Simulation summary

[DFT (r2SCAN)] Σ5 (310)[001] symmetric tilt CSL boundary in L1₂ Al3Sc with Sc substituted by W, substituting on the most open Sc site, one solute atom per 1.06 nm² (remark: not checked against measurements): E_seg relative to a substitutional site in bulk Al3Sc (negative if bound) = 0.48 eV